{"formula": "R-3m AgScO2(0001) on P63mc BeO(10-10), fit 2", "xc": "r2SCAN+rVV10 with HSE06 band edges", "valence band offset (AgScO2 relative to BeO) [eV]": 4.06, "conduction band offset (AgScO2 relative to BeO) [eV]": -2.01}